Q: What does HSE06 give for a (110)-oriented La3YO6 surface (space group Ia-3, cubic) (terminated by LaO2 over Y2O2, from the bulk band edges)?
A: The CBM depth below vacuum is 0.9 eV.

Q: What does r2SCAN+rVV10 give for a (021)-oriented C10H14CdN4O4 surface (space group P-1, triclinic) (terminated by N over H, from the bulk band edges)?
A: The CBM depth below vacuum is 1.8 eV.

Q: What does HSE06 give for a (100)-oriented CoZr2S4 surface (space group Cm, monoclinic) (terminated by Co over Co and 4 S, from the bulk band edges)?
A: The CBM depth below vacuum is 4.1 eV.

Q: What does HSE06 give for a (001)-oriented La2MoN4 surface (space group P2_1/c, monoclinic) (terminated by LaN over N, from the bulk band edges)?
A: The CBM depth below vacuum is 1.1 eV.

Q: What does r2SCAN+U give for a (001)-oriented SmVO3 surface (space group Pnma, orthorhombic) (terminated by 2 O over O, from the bulk band edges) (remark: 4f levels left out)?
A: The CBM depth below vacuum is 2.7 eV.

Q: What does r2SCAN give for a (100)-oriented BaAl4O7 surface (space group Pmn2_1, orthorhombic) (terminated by Al over 2 O, from the bulk band edges)?
A: The CBM depth below vacuum is 2.1 eV.

Task: estimate the r2SCAN result for a (001)-oriented lithium copper vanadate surface (space group Imma, orthorhombic) (terminated by half a plane of Li over 2 O, from the bulk band edges).
Answer: CBM depth below vacuum 5.5 eV

Q: What does HSE06 give for the (110) surface of stannite Cu2HgGeS4 (space group I-42m) (ending in half a plane of Cu over S, from the bulk band edges)?
A: The CBM depth below vacuum is 5.0 eV.

Q: What does r2SCAN give for a (100)-oriented TlEuMo2O8 surface (space group P4/nnc, tetragonal) (terminated by 2 O over 2 O and TlEuMo2, from the bulk band edges)?
A: The CBM depth below vacuum is 7.0 eV.

Q: What does r2SCAN give for a (112)-oriented AgCu2PS4 surface (space group I-42m, tetragonal) (terminated by S over AgCu2P, from the bulk band edges)?
A: The CBM depth below vacuum is 4.2 eV.

Task: estimate the r2SCAN result for a (01-12)-oriented MgRhF6 surface (space group R-3, rhombohedral) (terminated by half a plane of F over 2 F and MgRh, from the bulk band edges).
Answer: CBM depth below vacuum 7.9 eV

Task: estimate the r2SCAN result for a (11-20)-oriented Mg3Ga2S6 surface (space group R3, rhombohedral) (terminated by Ga2S3 over S, from the bulk band edges).
Answer: CBM depth below vacuum 4.0 eV

Task: estimate the r2SCAN result for a (130)-oriented Ba3SrO4 surface (space group Cmmm, orthorhombic) (terminated by half a plane of Ba over O, from the bulk band edges).
Answer: CBM depth below vacuum 0.1 eV

Q: What does HSE06 give for a (110)-oriented MgGa2V3O8 surface (space group C2/m, monoclinic) (terminated by V over Ga, from the bulk band edges)?
A: The CBM depth below vacuum is 3.0 eV.

Task: estimate the r2SCAN+rVV10 result for a (11-2)-oriented Ba3SrCa2Te6 surface (space group C2/m, monoclinic) (terminated by Ba3SrCa2Te6 over Ba3SrCa2Te6, from the bulk band edges).
Answer: CBM depth below vacuum 2.7 eV

Task: estimate the HSE06 result for the (100) surface of Ba2YTaO6 (space group Fm-3m) (ending in YTaO4 over O, from the bulk band edges).
Answer: CBM depth below vacuum 1.1 eV

Q: What does HSE06 give for a (001)-oriented C4H12CaO10 surface (space group P-1, triclinic) (terminated by half a plane of O over 2 H, from the bulk band edges)?
A: The CBM depth below vacuum is 1.9 eV.

Task: estimate the HSE06 result for the (010) surface of Ca(H2PO4)2·H2O (space group P-1) (ending in H over half a plane of O, H, O, H and O, from the bulk band edges).
Answer: CBM depth below vacuum 1.1 eV

Q: What does r2SCAN+rVV10 give for a (0001)-oriented SnP2S6 surface (space group R3, rhombohedral) (terminated by 3 S over P, from the bulk band edges)?
A: The CBM depth below vacuum is 4.9 eV.

Q: What does HSE06 give for a (120)-oriented ZnAlON surface (space group Pca2_1, orthorhombic) (terminated by Zn0.5O0.5 (out of ZnAlON) over Zn0.5AlO0.5N (out of ZnAlON) and ZnAlON, from the bulk band edges)?
A: The CBM depth below vacuum is 3.1 eV.

Q: What does HSE06 give for a (001)-oriented K3La(AsO4)2 surface (space group P2_1, monoclinic) (terminated by O (out of KAsO) over KAs (out of KAsO) and O, from the bulk band edges)?
A: The CBM depth below vacuum is 2.1 eV.

Task: estimate the HSE06 result for a (001)-oriented Cu2MgGeSe4 surface (space group I-42m, tetragonal) (terminated by half a plane of Cu over 2 Se, from the bulk band edges).
Answer: CBM depth below vacuum 4.2 eV

Q: What does r2SCAN give for the (110) surface of LiCa2C3H (space group P4/mbm) (ending in Li2H2 over Ca, from the bulk band edges)?
A: The CBM depth below vacuum is 0.6 eV.

Q: What does r2SCAN give for a (0001)-oriented RbScO2 surface (space group R-3m, rhombohedral) (terminated by half a plane of Rb over O, from the bulk band edges) (remark: The ionisation energy lies outside the usual range, so it may be wrong)?
A: The CBM depth below vacuum is -2.6 eV.